Simulation summary

We ran HISS on O interstitial near the SiO2/Si3N4 interface (z = 2.4 Å into a-Si3N4 (z = 0 at interface 1), nearest bonded atoms 2 Si at q = 0 and 2 Si at q = -2) (remark: one site in one model; shallow levels aren't counted) and found that its stable charge state at the a-Si3N4 VBM is 0.00 e and its defect charge state with the Fermi level at the conduction band edge of amorphous Si3N4 is -2 e.